[r2SCAN] PuNb2O8 in C2/m: closest Pu–O contact distance = 1.75 angstrom, closest Nb–O contact distance = 1.83 angstrom